Calculated properties

Compound  Space group  Theory  V/N [Å3/atom]
HfCuIn  Immm  PET-OMAD-S (machine-learned potential)  17.8